First-principles data

* InGaAl3P5 in Imm2, +1% biaxial strain in the (001) plane, other dimensions held: DFT-HSE06 computed minimum direct energy gap 2.303 eV
* TiAg intermetallic in P4/mmm: r²SCAN+D3(BJ)-ATM computed energy band gap 0.00 eV
* B5N2P2As in R3m: r²SCAN+SOC computed minimum direct energy gap 0.636 eV
* Nb6GaBi intermetallic in Pm-3: vdW-DF3-opt1 computed energy band gap 0.00 eV
* LiGeNO in Pmmn: DFT-r2SCAN (remark: without LO-TO splitting) highest optical phonon frequency at Γ 768 cm^-1
* lanthanum oxide (LaO2) in Amm2: MACE-MPA-0 (machine-learned potential) volume per atom 15.7 A^3/atom
* BaMgAuAg intermetallic in R3m: HSEsol computed energy band gap 0.00 eV
* Ba2CrSbO6 in Fm-3m, +1.5% biaxial strain in the (111) plane, other dimensions held: PET-OMat-S (machine-learned potential) frequency of the lowest Γ-point optical mode (negative values denote imaginary frequencies) 110.3 cm^-1
* TaIr5 intermetallic in Cmmm: DFT-HSE06 volume per atom 14.5 A^3/atom
* Ga2In3As4Sb in R3m, (0001) biaxial strain, ε = +1%: DFT-HSE06 volume per atom 27.9 A^3/atom
* Mo2VS3Se3 in P3m1: rVV10 elastic stiffness constant C33 49.41 GPa, elastic stiffness constant C44 14.55 GPa, νH 0.239
* francium rubidium hydride (Fr2RbH3) in I4/mmm, (100) biaxial strain, ε = -3%: DFT-r2SCAN energy difference ΔE with respect to the unstrained lattice 4.156 meV per atom, average in-plane normal stress (+ tensile, − compressive) -0.718 GPa
* MgGa2SnO6 in P-3m1: r²SCAN+D3(BJ) electron band mass 0.32 m₀
* magnesium indium chloride (MgInCl3) in Pm-3m: GAM volume per atom 26.0 A^3/atom
* Sr2Pd2Ag in Immm, +0.75% shear strain between [010] and [100]: HSE03 mean density of states in a window of roughly ±0.2 eV centred on EF 0.286 states/eV per atom, energy difference ΔE with respect to the unstrained lattice 0.144 meV per atom, stress in shear 0.247 GPa
* Ti3Ta6MoW2 intermetallic in Immm: DFT-PBEsol volume per atom 16.8 A^3/atom